Calculated properties

* alpha-cristobalite SiO2 (101) surface, single silanol coverage 4.9 /nm², reaction O-HfCl(OH)2* + H2O → O-Hf(OH)3* + HCl (co-reactant's ligand exchange; following O-H* + HfCl4 → O-HfCl3* + HCl and then O-HfCl3* + H2O → O-HfCl2(OH)* + HCl and then O-HfCl2(OH)* + H2O → O-HfCl(OH)2* + HCl; the grafted Hf is bonded to one O and one OH of the surface), 1.63 nm² cell: rev-vdW-DF2//r2SCAN+rVV10 (remark: not checked against measurements) adsorption energy before reaction (negative if bound) -0.68 eV, energy change on going from the separated reactants to the separated products 0.35 eV, reaction energy from separated reactants to adsorbed products, before desorption -0.02 eV, desorption energy of the gaseous product 0.37 eV
* aqueous reaction with reactants H2O2 and InCl2(PH2)(H2O) and products H2O and InCl2(OPH2)(H2O), undissociated molecules at 1 mol/L in pure water, no explicit solvent: ωB97M-V/SMD//B3LYP-D4 (remark: checked against only a few measurements) G(products) − G(reactants) at 25 °C -284.4 kJ mol⁻¹, ΔE_elec of reaction -301.2 kJ mol⁻¹
* clean Si(001)-2×1, strained by −1.5% in its plane, neutral In atom on Si's site, 2.29 nm² cell: RPBE//r2SCAN+rVV10 (remark: r2SCAN+rVV10 missed its lab check; includes a rearrangement of the surface; may include the trapping of the dopant's carrier) ΔE_seg (L9 → L4, sub-dimer-row site), <0 favourable -0.40 eV
* Al(N(CH3)2)I adsorbed on Al-terminated θ-CuAl2(001): optB88-vdW//rev-vdW-DF2 (remark: the same calculation in rev-vdW-DF2 missed its lab check) ΔE_form, energy zero set by solid Al and CH4, NH3, HI and H2 gases -1.51 eV
* β-Si3N4(0001) (NH2: 6.0 nm⁻², NH: 6.0 nm⁻²), etch step (*N)2(*NH)Si(CH3) + HF(g) + H2O(g) → (*N)2(*NH)SiF + CH4(g) + H2O(g) (HF replacing CH3, with H2O as the proton's relay), 1.50 nm² cell: r2SCAN+rVV10 ZPE correction to the activation energy from the adsorbed state -0.18 eV, zero-point energy correction to the TS energy with respect to the isolated reactants 0.02 eV, ZPE correction to the coadsorption energy of both molecules before reaction 0.19 eV, ZPE(separated products) − ZPE(separated reactants) 0.04 eV
* C in Fd-3m, interstitial Ge, in the lowest form on its migration path: DFT-HSE06 (remark: the same calculation in r2SCAN missed its lab check) relaxation volume in charge state 0 21.1 Å3
* gaseous trifluoroacetylacetone (enol) (Htfac), C atom (bonded to 3 F and C), isolated molecule: PBEsol ΔSCF on r2SCAN+rVV10 geometries E_B(C 1s) (E_vac = 0, calibrated to one experimental line) 298.04 eV, C 1s binding energy shift relative to C bonded to 4 H in gas-phase CH4 7.20 eV
* single N-for-O substitution in an amorphous oxide with cation composition In:Ga:Zn = 2:1:3, at an O site originally bonded to Ga at 1.86 Å, Zn at 1.95 Å, Ga at 1.95 Å: DFT-r2SCAN (remark: a learned potential made the glass; not checked against measurements, and a related check on crystals missed; a single hole may be bound too weakly; one site in one model) (+1/0) defect level below the bottom of the conduction band 0.45 eV, (0/-1) defect level below the bottom of the conduction band 0.67 eV, (+1/0) defect level above the top of the valence band 0.67 eV, (0/-1) defect level above the top of the valence band 0.45 eV
* H2Se adsorbed on hydroxylated α-Al2O3(0001), with 15.3 bridging OH per nm², coverage 0.73 per nm², intact: r2SCAN+rVV10 (remark: not checked against measurements) binding energy to the surface (negative if bound) -0.44 eV
* wurtzite GaN in P63mc, vacancy of Ga next to interstitial H, charge 0, spin 1, about Cs symmetry, nucleus: N with 3 Ga at 1.88 to 1.89 Å, 3.41 Å from the atom with the most spin: DFT-HSE06 p-orbital spin population in the atom's PAW sphere 0.086 electrons
* Ru(C2H5)(CO) adsorbed on Ru(10-15): rev-vdW-DF2 net charge of the adsorbed species by Bader analysis -0.46 e, ΔWF on adsorption, 1.35 nm² per adsorbate -0.28 eV, harmonic ν_max of the adsorbate 3014 cm^-1
* gas-phase ion-pair formation e⁻ + NiCp(OH) → Ni(OH)⁺ + Cp⁻ + e⁻: ωB97M-V//ωB97X-D3(BJ) (remark: not checked against measurements) thermodynamic energy threshold E_thr at 0 K 10.00 eV
* beta-Ga2O3 in C2/m, interstitial Ga, net spin 0 μB at charge +3 and 1 μB at charge +2: DD-r2SCAN (remark: one charge is never the lowest (negative U); from an extrapolated curve; such values missed their lab check) reorganization energy in charge state +2, from the optimized geometry of charge state +3 1.45 eV, Huang–Rhys factor in charge state +2, starting from the geometry of charge state +3 34
* Gd–Si co-doped polar o-phase ZrO2 (Pca2_1) with Gd on 12.5% and Si on 6.25% of cation sites, compensated by vacancies on 3.12% of O sites, stress-free, one quasi-random Zr26Gd4Si2O62 cell: DFT (LDA) (remark: not checked against measurements; the polar phase is strongly distorted) lattice parameter a 5.190 Å, unit-cell edge b 5.058 Å, lattice constant c 5.077 Å
* the aqueous cleavage of the Sn-O bond of Sn(CH3)(OH)2-OSn(OH)2CH3 (a cluster model of a tin-oxo resist) by Cl⁻, 3 further explicit waters, etchant at 1 mol/L, a path on which the metal first binds the new group: PBE0-D3(BJ)/SMD//B3LYP-D4 (remark: this method missed its lab check; includes the metal's uptake of water; the metal may hold too few waters; forms with a further bridge, which can be much lower, were left out) Gibbs free energy of the reactant complex relative to the separated reactants at 25 °C -0.6 kJ mol⁻¹, Gibbs energy with respect to the infinitely separated reactants of the intermediate with the bond intact and a new group other than water coordinated to the metal at 25 °C -19.9 kJ mol⁻¹, ΔG(isolated reactants → transition state 2) for cleavage of the Sn–O bond at 25 °C 6.5 kJ mol⁻¹, Gibbs free energy change from the separated reactants to the product complex at 25 °C -9.9 kJ mol⁻¹
* monoclinic HfO2, complex formed by a substitutional F impurity at the O site and a substitutional Al impurity at the Hf site (F_O–Al_Hf), charge +1, spin 1/2, on the O site with 3 Hf at a mean 2.08 Å, about C1 symmetry, nucleus: Al with 5 O at 1.84 to 2.00 Å, part of the defect, 2.91 Å from the atom with the most spin: DD-PBE0 on HSE06 geometries (remark: a lower, rearranged state exists) quadrupole coupling constant C_Q(²⁷Al) 10.0 MHz, atomic spin population (Voronoi partitioning) -0.004 electrons
* Al/Rh-terminated (110) face of RhAl with one oxygen atom substituted at a top-layer aluminum site, O relaxes off the site: rev-vdW-DF2 (remark: this method missed its lab check on pure metals; metastable, as the impurity lies lower away from the site) incorporation energy of O in place of Al (vs. gaseous H2O less H2 for O, crystalline Al for the removed atom) 2.99 eV, segregation energy E_seg with respect to the same type of site at a depth of 4.3 Å (negative if this site is favoured) -2.20 eV
* reaction MoH2Cp2* + H* → MoHCp2* + H2* on Si-terminated hexagonal MoSi2(10-11): optB88-vdW//rev-vdW-DF2 (remark: the same calculation in rev-vdW-DF2 missed its lab check) activation energy E_a (reference: reactants adsorbed separately) 0.92 eV
* Ag-for-B substitution in a suspended h-BN monolayer: DFT-HSE06 (remark: such values missed their lab check) (+1/0) defect level above the top of the valence band -0.35 eV, position of the +1/0 defect transition level relative to E_vac -6.92 eV, (0/-1) defect level above the top of the valence band 3.22 eV, position of the 0/-1 defect transition level relative to E_vac -3.35 eV, (-1/-2) defect level above the top of the valence band 5.69 eV, position of the -1/-2 defect transition level relative to E_vac -0.87 eV
* wurtzite AlN in P63mc, Si migration by the interstitial mechanism, path: the lowest for long-range travel within one plane, charge +4: DFT-HSE06 (remark: depends on the cell's size; not checked against measurements) activation barrier for hopping 2.93 eV
* Ga in place of one Ir atom 0.8 Å below the Si-terminated IrSi(011) surface, axes b < a < c, Ga relaxes off the site: BEEF-vdW on rescaled rev-vdW-DF2 geometries (remark: the same calculation in rev-vdW-DF2 missed its lab check on pure metals) ΔE for host + GaH3(g) → host with Ga in place of one Ir + 3/2 H2(g) + Ir(s) -0.71 eV
* polar orthorhombic (Pca21) ZrO2 with Mg on 3.12% of the cation sites and compensating vacancies on 1.56% of the O sites, clamped to the polar phase's (111) plane at -2% biaxial strain, in its own lowest orientation, one quasi-random Zr31MgO63 cell: DFT-r2SCAN (remark: not checked against measurements) calculated energy band gap (counting any defect levels) 4.1 eV
* 1L-GeS in the SnS-type phase, at +2% biaxial strain, relaxed from a polar start: r2SCAN+rVV10 (remark: not checked against measurements) shortest germanium–sulfur distance for 5-coordinate germanium 2.40 Å, longest Ge–S contact around Ge in 5-fold coordination 3.59 Å
* sixth intermediate in the aqueous cleavage of the Si-N bond of Si(NH2)2F-NHSiH3 (a cluster model of silicon nitride) by H2SO4, 3 further explicit waters, etchant at 1 mol/L, its parts already together, associative path; at this point: adduct: B3LYP-D4/C-PCM internuclear distance of the scissile Si–N bond to the leaving group 1.939 Å
* HfCl4 on bare h-La2O3(0001), coverage 0.83 per nm², intact: r2SCAN+rVV10 surface deformation energy 1.33 eV, molecular deformation energy on adsorption 2.28 eV, interaction energy (E_int) of the distorted fragments, adsorbate and surface -6.51 eV, non-local van der Waals contribution to the adsorption energy -0.53 eV, adsorption ΔZPE 0.02 eV, highest-frequency harmonic mode of the adsorbate 353 cm^-1
* amorphous silicon oxycarbide with 9% C and no H (modelled as Si42C10O64), reaction Si-C + H2 → Si-H + H-C of one molecule with one Si-C bond, at one 1.89 Å bond picked as typical, with the attacked Si bonded to 3 O and 1 C, and the leaving C to 4 Si at angles of 107°, 114° and 117° to the bond, before the molecule comes: r2SCAN+rVV10 (remark: the glass is a bond-switching model) partial charge of the attacked silicon from Bader analysis 3.14 e, partial charge (Bader) on the leaving C -2.74 e
* the reaction CH3CHO* → CH3CO* + H* on Ir(211): harmonic transition-state theory on r2SCAN+rVV10//rev-vdW-DF2 (remark: the same calculation in rev-vdW-DF2 missed its lab check on barriers) log10 of the forward rate constant in s⁻¹ at 200 °C 13.0, log10 of the forward rate constant in s⁻¹ at 300 °C 13.1, log10 of the forward rate constant in s⁻¹ at 400 °C 13.1, base-10 logarithm of the per-site reverse rate constant in s⁻¹ at 300 °C and unit coverages 3.5, log10 of the reaction probability per incident gas molecule at 300 °C 0.0
* gas-phase reaction Si(nPr)(NMe2)3 → Si(NMe2)3 + nPr: PBE0-D3(BJ) R(Si-C_LG) in the reactant, LG = leaving group 1.876 Å, total Wiberg-Mayer bond order to the leaving ligand 0.82, relaxed force constant of the bond that breaks 278 N/m, Q_Bader(L), L = leaving ligand, reactant geometry -0.71 e, electronic dissociation energy to unrelaxed fragments 415 kJ mol⁻¹
* interstitial Mg in amorphous MgAl2O4, charge +2, mean over cells: PBEsol on r2SCAN geometries (remark: not checked against measurements; a learned potential made the glass) migration energy barrier to a distance of 10 Å, referenced to the lowest site 1.80 eV
* Ge(100)-2×1 saturated with one OH and one H per dimer (OH groups aligned on one side of the row), band of the torsion of OH bonded to Ge (the lower in wavenumber of 2 such; one mode per cell) at the reacting site after the step O-H* + Hf(NEtMe)4 → O-Hf(NEtMe)3* + HNEtMe, 1.3 nm² cell: DFT-PBEsol (remark: the product may have lower forms) harmonic normal-mode frequency 353 cm^-1
* N on O's site in amorphous In-Zn oxide (In:Zn = 1:1), at an O site originally bonded to In at 2.08 Å, In at 2.12 Å, In at 2.15 Å, Fermi level at the conduction band minimum, against ½N2 and ½O2: HISS (remark: a learned potential made the glass; not checked against measurements, and a related check on crystals missed; a single hole may be bound too weakly; one site in one model; may include the glass's own relaxation) formation energy of the defect in the 0 charge state 4.51 eV
* Mo2N (fcc metal with ordered N in half of its octahedral holes)(001) / fcc Cu(111) junction, listed from the bottom up, matched at 3:10 surface cells, strained by up to 1.5%, each crystal's close-packed rows turned from the last one's by 14°: PBEsol + Landauer transport (remark: the same calculation in r2SCAN missed its lab check on sharp joins of pure metals; an idealized interface; may not be converged) specific resistance 2.46 fΩ m², mean probability of reflection for electrons arriving from the underlying Mo2N 65.6 %, mean electron reflection probability for incidence from the upper Cu 74.6 %, Landauer conductance per unit cross-sectional area 0.2845 ×10¹⁵ S/m²